Calculated properties

bare Ti(0001), ordered monolayer of the thiol C12H26S (R-SH → RS* + ½ H2, R = dodecyl), 4.49 molecules per nm², 1 per cell
functional: BEEF-vdW on rev-vdW-DF2 geometries
remark: not checked against measurements; r2SCAN+rVV10's magnetism here may be an artefact
work function of the bare surface: 4.54 eV

In-Ga-O in the amorphous phase (In:Ga at. ratio 1:2), Ga atom (bonded to 5 O; 3.12 Å from the defect) at interstitial H (charge -1; as H on metal; nearest metals Ga at 1.6 Å, In at 2.1 Å, Ga at 2.8 Å, Ga at 2.8 Å and Ga at 2.8 Å)
functional: LAK on r²SCAN geometries
remark: such values missed their lab check; a learned potential made the glass; usually not the lowest form at this charge
⁷¹Ga quadrupolar coupling constant C_Q: 10.9 MHz

β-Ga2O3 (space group C2/m), Ti on Ga's site next to interstitial O, charge 0, spin 1/2, on the Ga site with 6 O at a mean 2.00 Å, about C1 symmetry, nucleus: O with 2 Ga at 1.88 to 1.94 Å, 1 Ti at 1.95 Å and 1 O at 1.97 Å, 1.97 Å from the atom with the most spin
functional: r²SCAN on HSE06 geometries
remark: this charge is never the stable one
oxygen-17 quadrupole coupling constant (QCC): -2.18 MHz
local spin population from Voronoi analysis: 0.310 electrons

dissociation of adsorbed MoO2Br2 into adsorbed MoO2Br and Br on CH3-precovered Mo(321) (7.2 CH3 per nm²), cell cross-section 1.11 nm^2
functional: rev-vdW-DF2
remark: this method missed its lab check on clean surfaces' barriers; the layer rearranges into a higher form than its reference, and a lower one may exist; the search may have missed a lower arrangement of the layer; further bonds break past the saddle
forward activation barrier from the adsorbed reactant: 0.71 eV
energy of the activated complex relative to the reactant in the gas phase: -2.93 eV

rutile SnO2 (space group P42/mnm), F on O's site next to N on O's site, charge +1, spin 1/2, about C2v symmetry, nucleus: Sn with 4 O at 2.01 to 2.05 Å, 1 N at 2.09 Å and 1 F at 2.24 Å, 2.09 Å from the atom with the most spin, mean of 2 alike
functional: DD-PBE0 on HSE06 geometries
local spin population from Voronoi analysis: -0.007 electrons

Cu2O(111) (clean surface), surface Cu atom (bonded to H and O; 1.1 Å below the adsorbate-free surface's top heavy atom; one of 3 alike) beside reacted trisilylamine (split into H8NSi3 (on Cu and O) and H (on Cu)), areal coverage of 0.81 per square nanometer
functional: HSE06 ΔSCF on r²SCAN+rVV10 geometries
remark: its lab check passed, but had no case like this; another termination may be more stable; the surface is metastable, as it has a lower form; its calibration, in a metal, may not carry over; other products may be lower; less sure for a transition metal in a compound
E_B(Cu 2p3/2) (adsorbate-free surface E_vac = 0, calibrated to one experimental line): 938.13 eV

4H-CSi (space group P6_3mc), defect pair of B replacing Si and Mg replacing Si, 4H polytype, charge 0, spin 3/2, on the quasi-cubic site of Si and the quasi-cubic site of Si, about C1 symmetry, nucleus: C with 1 B at 1.67 Å, 2 Si at 1.88 to 1.89 Å and 1 Mg at 2.12 Å, with the most spin
functional: DD-PBE0 on HSE06 geometries
remark: the ground state is unsure
isotropic ¹³C hyperfine coupling constant: 17.0 MHz
dipolar part of the ¹³C hyperfine interaction, (A∥ − A_iso)/2: 16.0 MHz
local spin population from Voronoi analysis: 0.530 electrons

interstitial Sn in organosilicate glass (SiCOH) where methyl groups number one-third of the Si atoms, net charge 0, mean of per-cell minimum-energy sites
functional: HSE06 on r²SCAN geometries
remark: not checked against measurements; the glass is a bond-switching model
solution energy (atomic Sn reference): -0.67 eV

substitutional zinc (Zn_Si) near the interface in an amorphous SiO2-on-InGaZnO4 stack, both layers amorphous, 5.3 Å deep in the a-SiO2 layer measured from interface 1, bonded to 4 O
functional: HISS
remark: one site in one model; a metastable level in HSE06; involves a charge at which the stack's own anions bond to each other; the same calculation in HSE06 missed its lab check
Fermi level above the amorphous InGaZnO4 VBM at which charge states 0 and -1 have equal formation energy: 3.26 eV

substitutional Ga at the Si site 1.9 Å below the Co/Si-terminated CoSi2(110) surface
functional: RPBE on rescaled rev-vdW-DF2 geometries
remark: the same calculation in rev-vdW-DF2 missed its lab check on pure metals
substitution energy of Ga for Si (Ga referenced to gas-phase GaH3 minus 3/2 H2, Si to solid Si): -0.48 eV
ΔE_seg (this site minus the equivalent site at 3.8 Å depth): 0.05 eV

CW (space group P-6m2), vanadium in an interstitial position
functional: r2SCAN meta-GGA
Bader charge on V: 0.67 e
local magnetic moment on V: 0 μB
defect relaxation volume: 14.8 Å³
closest V-C contact: 2.03 Å
closest V-W contact: 2.27 Å

Ir(111) (clean surface), C atom (in C7H9; bonded to 2 H and 2 C) of the adsorbed product of the step Ru(EtCp)2 → Ru(EtCp)* + EtCp*, areal coverage of 0.98 per square nanometer
functional: RPBE ΔSCF on r²SCAN+rVV10 geometries
remark: its lab check passed, but had no case like this; the product may have lower forms
C 1s binding energy (referenced to the Fermi level, calibrated to one measured line): 284.66 eV

reaction SiH3Cl* → SiH3* + Cl* on Si-terminated IrSi(011) (axes b < a < c) precovered with 2.5 CH2CHCH2 per nm², cell cross-section 1.57 nm^2
functional: r²SCAN+rVV10//rev-vdW-DF2
remark: the same calculation in rev-vdW-DF2 missed its lab check on clean surfaces' barriers; the saddle has no imaginary mode on a rigid slab; the layer rearranges into a higher form than its reference, and a lower one may exist; the saddle is mainly another motion than the bond's breaking; further bonds break past the saddle
forward activation barrier from the adsorbed reactant: 0.68 eV
E_TS − E(separately adsorbed products): 2.30 eV
energy of the activated complex relative to the reactant in the gas phase: 0.36 eV

F-43m InSb containing 4.5×10²⁰ cm⁻³ of Te_Sb defects (3.12% of Sb sites), neutral dopants in a periodic supercell, lattice constants fixed at the undoped r2SCAN+rVV10 values, without SOC
functional: LAK on r²SCAN geometries
remark: not checked against measurements; the sampled k-points may miss some valleys
Fermi level referenced to the CBM in the charged, jellium-compensated undoped cell with as many conduction electrons: 0.859 eV

gaseous butylamine (BuNH2), C atom (bonded to 2 H and 2 C; C-C 1.52 to 1.53 Å), isolated molecule
functional: CCSD(T) with a fixed core hole on r²SCAN+rVV10 geometries
ΔBE(C 1s) vs. gas-phase CH4 (reference C bonded to 4 H): -0.45 eV

monoclinic (P21/c) Hf0.5Zr0.5O2 with Al on 3.12% of the cation sites, Sc on 3.12% of the cation sites and compensating vacancies on 1.56% of the O sites, stress-free, one quasi-random Hf15Zr15AlScO63 cell
functional: HSE06 on r²SCAN+rVV10 geometries
remark: not checked against measurements
calculated energy gap (counting any defect levels): 5.33 eV